Q: What does HSE06 on r2SCAN geometries give for an In atom (bonded to 6 O; 3.36 Å from the defect) at interstitial H (charge -1; as H on metal; nearest metals In at 1.9 Å, In at 2.0 Å, Ga at 2.8 Å, Ga at 3.2 Å and In at 3.4 Å) in amorphous In-Ga oxide (In:Ga = 3:1) (remark: such values missed their lab check, which had only other elements; a learned potential made the glass; usually not the lowest form at this charge)?
A: The QCC C_Q for In-115 is 168 MHz.

Task: estimate the HSE06 on r2SCAN geometries result for an In atom (bonded to 4 O; 2.91 Å from the defect) at interstitial H (charge -1; as a hydroxyl; nearest metals Zn at 2.4 Å, In at 2.6 Å, In at 2.6 Å, In at 2.9 Å and Zn at 3.2 Å) in low-density amorphous InGaZnO4 (4.75 g/cm³) (remark: such values missed their lab check, which had only other elements; a learned potential made the glass; it may ionize in a larger cell; metals trap two of the electrons, and in HSE06 such forms are almost never as stable as charge +1; the sign means little, as η is near 1).
Answer: QCC C_Q for In-115 200 MHz

Q: What does HSE06 on r2SCAN geometries give for an In atom (bonded to 5 O; 3.88 Å from the defect) at interstitial H (charge -1; as H on metal; nearest metals Ga at 1.6 Å, Ga at 2.0 Å, Ga at 2.4 Å, In at 3.1 Å and Ga at 3.2 Å) in amorphous In-Ga oxide (In:Ga = 1:5) (remark: such values missed their lab check, which had only other elements; a learned potential made the glass; usually not the lowest form at this charge)?
A: The QCC C_Q for In-115 is 176 MHz.

Q: What does LAK on r2SCAN geometries give for an In atom (bonded to 6 O at 2.12 to 2.33 Å) in a-InGaZnO (In:Ga:Zn = 4:1:1) (quenched structure 2, no defects) (remark: such values missed their lab check, which had only other elements; a learned potential made the glass)?
A: The QCC C_Q for In-115 is 143 MHz.

Q: What does HSE06 on r2SCAN geometries give for an In atom (bonded to 6 O; 2.83 Å from the defect) at interstitial H (charge +1; as a hydroxyl; nearest metals In at 2.6 Å, In at 2.7 Å, In at 2.8 Å, Ga at 2.8 Å and In at 3.0 Å) in a-InGaZnO (In:Ga:Zn = 3:1:1) (remark: such values missed their lab check, which had only other elements; a learned potential made the glass)?
A: The QCC C_Q for In-115 is -318 MHz.

Q: What does r2SCAN with semicore states give for an In atom (bonded to 5 O at 2.08 to 2.28 Å) in amorphous In-Ga-Zn oxide (In:Ga:Zn = 2:2:1) (defect-free, quenched sample 2) (remark: such values missed their lab check, which had only other elements; a learned potential made the glass)?
A: The QCC C_Q for In-115 is -213 MHz.

Task: estimate the r2SCAN result for an In atom (bonded to 4 O at 2.02 to 2.16 Å) in amorphous In-Zn oxide (In:Zn = 1:1) (defect-free, quenched sample 2) (remark: such values missed their lab check, which had only other elements; a learned potential made the glass).
Answer: QCC C_Q for In-115 283 MHz and asymmetry parameter of the nuclear quadrupole interaction 0.46

Q: What does HSE06 on r2SCAN geometries give for an In atom (bonded to 6 O at 2.15 to 2.23 Å) in a-InGaZnO (In:Ga:Zn = 5:1:3) (quenched structure 1, no defects) (remark: such values missed their lab check, which had only other elements; a learned potential made the glass)?
A: The QCC C_Q for In-115 is -85 MHz.

Q: What does r2SCAN with semicore states give for an In atom (bonded to 6 O at 2.09 to 2.52 Å) in amorphous In2O3 (defect-free, quenched sample 2) (remark: such values missed their lab check, which had only other elements; a learned potential made the glass)?
A: The QCC C_Q for In-115 is 353 MHz.

Task: estimate the r2SCAN result for an In atom (bonded to 5 O and 1 H; to 6 O without the defect; 1.88 Å from the defect) at an O vacancy holding one H (charge -1; as H on metal; the missing O was bonded to 3 In and 1 Zn; nearest metals Zn at 1.9 Å, In at 2.2 Å, In at 2.6 Å, In at 3.1 Å and Zn at 3.7 Å) in a-InGaZnO (In:Ga:Zn = 1:1:2) (remark: such values missed their lab check, which had only other elements; a learned potential made the glass; metals trap two of the electrons, and in HSE06 such forms are almost never as stable as charge +1; includes a lasting rearrangement of the glass).
Answer: QCC C_Q for In-115 200 MHz and asymmetry parameter of the nuclear quadrupole interaction 0.78

Q: What does LAK on r2SCAN geometries give for an In atom (neighbours O at 2.07, 2.09, 2.12, 2.18 and 2.22 Å; nearest metal Zn at 3.30 Å; 2.28 Å from the defect) at an O vacancy (charge +2; the missing O was bonded to 3 In and 1 Zn; nearest metals Zn at 2.1 Å, In at 2.2 Å, In at 2.3 Å, In at 2.3 Å and Ga at 3.4 Å) in amorphous In-Ga-Zn oxide (In:Ga:Zn = 10:1:1) (remark: such values missed their lab check, which had only other elements; a learned potential made the glass)?
A: The QCC C_Q for In-115 is 251 MHz and the asymmetry parameter of the nuclear quadrupole interaction is 0.50.

Task: estimate the LAK on r2SCAN geometries result for an In atom (with a share of the trapped electrons; neighbours O at 2.13, 2.25, 2.25 and 2.27 Å; nearest metal Zn at 2.70 Å; 4.24 Å from the defect) at interstitial H (charge -1; as a hydroxyl; nearest metals Zn at 2.2 Å, Zn at 2.3 Å, In at 2.5 Å, In at 2.6 Å and In at 2.6 Å) in amorphous In-Zn-O with In:Zn = 1:3 (remark: such values missed their lab check, which had only other elements; a learned potential made the glass; it may ionize in a larger cell; metals trap two of the electrons, and in HSE06 such forms are almost never as stable as charge +1; includes a lasting rearrangement of the glass; the sign means little, as η is near 1).
Answer: QCC C_Q for In-115 -257 MHz and asymmetry parameter of the nuclear quadrupole interaction 0.90

Task: estimate the HSE06 on r2SCAN geometries result for an In atom (bonded to 6 O at 2.16 to 2.29 Å) in a-InGaZnO (In:Ga:Zn = 2:1:2) (quenched structure 3, no defects) (remark: such values missed their lab check, which had only other elements; a learned potential made the glass).
Answer: QCC C_Q for In-115 140 MHz

Task: estimate the LAK on r2SCAN geometries result for an In atom (bonded to 4 O at 2.01 to 2.08 Å) in a-InGaZnO (In:Ga:Zn = 1:3:2) (quenched structure 7, no defects) (remark: such values missed their lab check, which had only other elements; a learned potential made the glass).
Answer: QCC C_Q for In-115 -206 MHz

Q: What does r2SCAN give for an In atom (bonded to 6 O; 3.90 Å from the defect) at an O vacancy (charge +2; the missing O was bonded to 4 In and 1 Zn; nearest metals Zn at 2.2 Å, In at 2.5 Å, In at 2.6 Å, In at 2.7 Å and In at 2.8 Å) in amorphous In-Zn-O with In:Zn = 5:1 (remark: such values missed their lab check, which had only other elements; a learned potential made the glass)?
A: The QCC C_Q for In-115 is 195 MHz and the asymmetry parameter of the nuclear quadrupole interaction is 0.52.

Task: estimate the r2SCAN result for an In atom (bonded to 6 O at 2.10 to 2.55 Å) in amorphous In-Ga-O with In:Ga = 1:1 (quenched structure 1, no defects) (remark: such values missed their lab check, which had only other elements; a learned potential made the glass).
Answer: QCC C_Q for In-115 241 MHz and asymmetry parameter of the nuclear quadrupole interaction 0.49